formula & space group & case & theory & result \\
\hline
NbCr2Se2S4 & Cm & - & rev-vdW-DF2 & formation energy -0.78 eV per atom \\
Si4CGe3 & Pmm2 & Pb substituting for Si (site 8 of 8), 12.5% Pb & DFT-HSE06 & density of states within about 0.4 eV of the Fermi level 0.106 states/eV per atom \\